Computed values

BEEF-vdW run on Cd3Hg2Te5 (Imm2, no. 44) finished: ΔHf = -0.28 eV per atom
hybrid DFT (HSE06) run on W4Ni3 (P6/mmm) finished: ΔHf = 0.25 eV per atom
DFT (LDA) run on TaC (P63/mmc, no. 194) finished: ΔHf = -0.50 eV per atom; vs lab value: TaC (Fm-3m): formation enthalpy = -143.09 kJ/mol (298 K)
DFT-PBEsol run on VRuNiSi3 (R3m, no. 160) finished: ΔHf = -0.38 eV per atom
hybrid DFT (HSE06) run on In3CdBi (P21/m, no. 11) finished: ΔHf = 0.03 eV per atom
optPBE-vdW run on RuPt6Ag3 (P3m1, no. 156) (remark: doubtful: it includes the strain energy of another functional's geometry) finished: ΔHf = 0.05 eV per atom
PBEsol+D3 run on BaAgAsO4 (P-42c) (remark: doubtful: it includes the strain energy of another functional's geometry) finished: ΔHf = -1.49 eV per atom
WC run on ZrRuFeSi (F-43m, no. 216) (remark: doubtful: it includes the strain energy of another functional's geometry) finished: ΔHf = -0.58 eV per atom
DFT (r2SCAN) run on In4NPAs2 (P3m1) finished: ΔHf = -0.15 eV per atom
r²SCAN+SOC run on Ti4Ir2Si3Ge (Immm, no. 71) (remark: doubtful: it includes the strain energy of another functional's geometry) finished: ΔHf = -0.89 eV per atom
DFT (r2SCAN) run on Pt2Ga (P63/mmc, no. 194) finished: ΔHf = -0.53 eV per atom
DFT-PBEsol run on Cu8InSn2 (C2/m, no. 12) finished: ΔHf = 0.06 eV per atom
DFT-PBEsol run on Cu6Pd2Sn3Sb (Pmm2, no. 25) finished: ΔHf = -0.01 eV per atom
optPBE-vdW run on RuPt3Al4 (P4/mmm, no. 123) finished: ΔHf = -0.90 eV per atom
r²SCAN+rVV10 run on Nb2Se5 (Pmmn, no. 59) finished: ΔHf = -0.55 eV per atom
MACE-MPA-0 (machine-learned potential) run on La2NiGa4Ge2 (I4/mmm, no. 139) finished: ΔHf = -0.58 eV per atom
MACE-MPA-0 (machine-learned potential) run on MgLa2CoAg (P4/mmm) finished: ΔHf = -0.11 eV per atom
DFT-PBEsol run on Ga7P2AsSb4 (R3m, no. 160) finished: ΔHf = -0.16 eV per atom
HSE06+D3(BJ) run on Si2H7N3O2 (P-1, no. 2) finished: ΔHf = -0.20 eV per atom
DFT (r2SCAN) run on FeCo15Ni4 (P4/mmm, no. 123) finished: ΔHf = -0.02 eV per atom
MACE-MPA-0 (machine-learned potential) run on InGa3As3P (R3m) finished: ΔHf = -0.32 eV per atom
TM run on PtPd2Te3Se3 (R3) (remark: doubtful: it includes the strain energy of another functional's geometry) finished: ΔHf = -0.32 eV per atom
DFT-PBEsol run on MoNi8 (I4/mmm, no. 139) finished: ΔHf = -0.06 eV per atom
DFT-PBEsol run on Pd6AlPb (Amm2, no. 38) finished: ΔHf = -0.45 eV per atom